| formula | symmetry | case | method | remark | result |
|---|---|---|---|---|---|
| amorphous Ti38B25N37 with one Ti atom replaced by P | - | mean over sites | r2SCAN meta-GGA | not checked against measurements; a learned potential made the glass; some hops don't start from their lowest state; sites were chosen for an easy hop of the host's atom | jump barrier into an adjacent titanium vacancy 1.24 eV |
| O interstitial in amorphous In-Ga-Zn-O (In:Ga:Zn = 3:1:1) | - | at a site where it rests at charge 0 as a peroxide ion, with O bonded to Zn at 1.99 Å, In at 2.18 Å, and O bonded to In at 2.15 Å, In at 2.24 Å, In at 2.64 Å, Fermi level at the conduction band minimum, against ½O2 | DD-PBE0 | a learned potential made the glass; not checked against measurements, and a related check on crystals missed; a single hole may be bound too weakly; one site in one model | E_f (q = -1) 0.32 eV |
| the aqueous cleavage of the Si-Si bond of SiH2-Si on an edge of a ten-atom cage cut from silicon and capped with H, as on a (100) face (a cluster model of silicon) by OH⁻ with N(CH3)4⁺ | - | 3 further explicit waters, etchant at 1 mol/L, its parts already together, associative path | ωB97M-V/SMD//B3LYP-D4 | this method missed its lab check; the change with temperature is unreliable | overall free-energy barrier ΔG‡ (80 °C, largest climb from the reactants or any earlier minimum) 48.7 kJ/mol; log10 k (Eyring, per bond, k in s⁻¹, 80 °C, 1 M preassociated etchant) 5.7 |
| gaseous Zr(CH3)3F | - | - | ωB97X-D3(BJ) | - | dipole moment μ 1.35 D |
| a-In–Ga–Zn–O with cation ratio In:Ga:Zn = 2:1:3 | - | O atom (neighbours Zn at 1.95 Å (which has 4 O), Zn at 1.96 Å (4 O), Zn at 1.96 Å (4 O), In at 2.39 Å (6 O)), defect-free, quenched sample 3, 1 eV broadening, energy scale calibrated to ZnO's measured peak | r2SCAN with a full core hole | not checked against measurements; a learned potential made the glass | peak absorption cross section at the oxygen K edge (1st peak out of 4) 0.90 Mb; cross section at the 2nd of 4 maxima in the O K-edge NEXAFS 0.95 Mb; O K-edge absorption cross section at the 3rd of 4 peaks 0.87 Mb; absolute height of the 4th of 4 oxygen K-edge XAS peaks 0.40 Mb |
| Si2H6* → SiH3SiH2* + H*, Co/Si-terminated CoSi(100), 1.3 iPr-amd nm⁻² precoverage | - | 1.56 nm² cell, iPr-amd: N,N'-diisopropylacetamidinate | harmonic transition-state theory on RPBE//rev-vdW-DF2 | it may split as it lands | log10 of the rate constant of the forward reaction in s⁻¹ at 200 °C 9.0; log10 of the rate constant of the forward reaction in s⁻¹ at 300 °C 9.7; log10 of the rate constant of the forward reaction in s⁻¹ at 400 °C 10.2 |
| CO on unpassivated, bare Ag(111) | - | coverage 0.87 per nm², intact | rev-vdW-DF2 | the same calculation in r2SCAN+rVV10 missed its lab check | Ead (negative values indicate attraction to the surface) -0.29 eV |
| a-InGaO (In:Ga = 1:2) | - | Ga atom (bonded to 4 O; 3.88 Å from the defect) (the lower in coupling of 2 such) at an O vacancy holding two H (charge +2; as one H on metal and a hydroxyl; the missing O was bonded to 3 Ga; nearest metals Ga at 2.0 Å, Ga at 2.1 Å, Ga at 2.3 Å, Ga at 2.8 Å and Ga at 3.1 Å) | r2SCAN meta-GGA | such values missed their lab check; a learned potential made the glass | ⁷¹Ga quadrupolar coupling constant C_Q -9.9 MHz; quadrupolar asymmetry parameter ηQ 0.51 |
| vacancy-compensated Sc-doped HfO2 in the antipolar Pbca structure, 12.5% Sc on cation sites, 3.12% V_O on O sites | - | clamped to the polar phase's (111) plane at -2% biaxial strain, in its own lowest orientation, one quasi-random Hf28Sc4O62 cell | r2SCAN+rVV10 | - | cell volume divided by the number of cation sites 32.35 Å^3; mean in-plane stress (tensile positive) -6.0 GPa |
| hexagonal gallium mononitride | - | manganese–scandium complex (Mn_Ga–Sc_Ga), charge +2, spin 1, about Cs symmetry, nucleus: N with 1 Mn at 1.80 Å and 3 Ga at 2.04 Å, 1.8 Å from the atom with the most spin, mean of 2 alike | HSE06 hybrid DFT | - | site-projected net spin of p character (PAW sphere) -0.064 electrons |
| Ia-3 phase of In2O3 with niobium incorporated at 1.56% of its indium sites (4.8×10²⁰ dopants per cm³) | - | periodic array of neutral dopants, site beside 6 O, at the undoped r2SCAN lattice, site symmetry 2 | r2SCAN meta-GGA | the same calculation in HSE06 missed its lab check | [m_opt(SOC) − m_opt(no SOC)]/m_opt(no SOC) for the rigid-band pristine host with the same number of electrons 0.0 % |
| amorphous In-Ga oxide (In:Ga = 3:1) | - | O atom (bonded to 2 In and 1 Ga at 1.97 to 2.17 Å), defect-free, quenched sample 7 | r2SCAN with semicore states | such values missed their lab check; a learned potential made the glass | ¹⁷O QCC (C_Q) 4.62 MHz |
| Nb4N3 | I4/mmm | Sn migration by the vacancy mechanism, on Nb's site, paired with a vacancy of Nb | PBEsol on r2SCAN geometries | the same calculation in r2SCAN missed its lab check | activation energy of diffusion at a fixed vacancy concentration 2.96 eV |
| hexagonal titanium (Ti) | P6_3/mmc, no. 194 | vacancy-mediated migration of iron, on Ti's site, paired with a vacancy of Ti | RPBE on r2SCAN geometries | - | μ(Fe) at the transition state 2.15 μB |
| gas-phase ligand-exchange reaction SiBr4 + BCl3 → SiBr3Cl + BBrCl2 | - | - | transition-state theory with Eckart tunneling on PBE0-D3(BJ)//ωB97X-D3(BJ) | not checked against measurements | log10 k at 100 °C (high-pressure limit, k in cm³ molecule⁻¹ s⁻¹) -33.0; log10 k at 200 °C (high-pressure limit, k in cm³ molecule⁻¹ s⁻¹) -29.1; log10 k at 300 °C (high-pressure limit, k in cm³ molecule⁻¹ s⁻¹) -26.6; log10 k at 400 °C (high-pressure limit, k in cm³ molecule⁻¹ s⁻¹) -24.7 |
| cubic ordered In0.75Al0.25As | P-43m, no. 215 | iridium-on-indium substitution (Ir_In), an ordered alloy | DD-RSH-CAM | - | PL FWHM (300 K, electron capture, initial charge +1) 0.25 eV |
| BN | F-43m | C on N's site next to O on N's site, charge +1, spin 1/2, about C1 symmetry, nucleus: N with 4 B at 1.56 to 1.59 Å, 2.51 Å from the atom with the most spin | r2SCAN on HSE06 geometries | - | ¹⁴N nuclear quadrupole coupling constant 0.30 MHz; Voronoi spin population of the atom 0.050 electrons |
| an interstitial O2 molecule in amorphous InGaZnO4 of low density (5.53 g/cm³) | - | - | DD-PBE0 | a learned potential made the glass; not checked against measurements; it may sooner change its charge at most sites; a lower hop is often missed; one hop doesn't show how mobile it is | standard deviation across sites adjoining voids of the lowest barrier height ΔE‡ for one-step relocation of O2 (net charge 0) 0.98 eV |
| Ta at the [1-10]-tilt Σ3 (112) coherent twin boundary in body-centered cubic W | - | substituting for W, 2.71 solute atoms per nm² | r2SCAN meta-GGA | the solute's site lies off the boundary plane | min. Ta-W interatomic distance, d_min 2.77 angstrom; Bader-analysis charge state of the tantalum solute (negative = electrons gained) 0.82 e; GB expansion along the plane normal, referenced to the clean GB 0.03 angstrom |
| hydroxylated h-La2O3(0001) with 10.0 OH nm⁻² | - | N atom (in C6H18N3Ta; bonded to 2 C and Ta; N-C 1.44 Å, N-Ta 2.08 Å; one of 2 alike) of the adsorbed product of the step O-H* + O-Ta(NMe2)4* → (O)2Ta(NMe2)3* + HNMe2 (earlier: Ta(NMe2)5 binds at O-H and loses NMe2 as HNMe2), coverage 0.83 per nm² | PBEsol ΔSCF on r2SCAN+rVV10 geometries | not checked against measurements; one of several forms of this termination; the surface is metastable, as it has a lower form; the product may have lower forms; a little less sure, as it converged slowly | ΔBE(N 1s) referenced to N with 2 C neighbors and one Ta neighbor in gaseous Ta(NMe2)5, 5-atom average -2.11 eV |
| orthorhombic titanium monosilicide (TiSi) | Pnma, no. 62 | zinc-on-silicon substitution (Zn_Si) | RPBE on r2SCAN geometries | not checked against measurements | Zn impurity formation energy, referenced to bulk Zn and bulk Si 1.11 eV |
| second transition state in the aqueous cleavage of the Si-O bond of Si(NH2)3-OSiH3 (a cluster model of silicon oxynitride) by H2F3⁻ | - | 3 further explicit waters, etchant at 1 mol/L, associative path; at this point: 2 H transfers | B3LYP-D4/C-PCM | - | Si–O distance to the leaving group 1.684 angstrom; magnitude of the imaginary vibrational frequency 1014 1/cm |
| orthorhombic titanium disilicide (TiSi2) | Fddd, no. 70 | iodine hopping between interstitial positions, at rest I takes a site of Si and pushes that atom out, with a the shortest axis and c the longest, in the fastest direction, along [001] | r2SCAN + harmonic transition-state theory | not checked against measurements; the small cell strains the interstitial, raising its energy; the small cell strains the saddle, raising its energy; one saddle of the network is mostly a move of host atoms, with an assumed prefactor; one hop wasn't confirmed by a DFT saddle, so a barrier may be higher; most of the impurity would be trapped at vacancies, so a measured diffusivity would be lower | log₁₀[D(100 °C)/(m² s⁻¹)] -46.6; log₁₀[D(400 °C)/(m² s⁻¹)] -28.6; log₁₀[D(800 °C)/(m² s⁻¹)] -20.3; apparent activation energy of the diffusion coefficient at 400 °C 2.98 eV; log10 D0 (D0 in m²/s, T = 400 °C) -6.3 |
| amorphous In-Zn oxide (In:Zn = 5:1) | - | O atom (bonded to 4 In at 2.17 to 2.42 Å), defect-free, quenched sample 3 | r2SCAN with semicore states | such values missed their lab check; a learned potential made the glass | ¹⁷O QCC (C_Q) 2.62 MHz |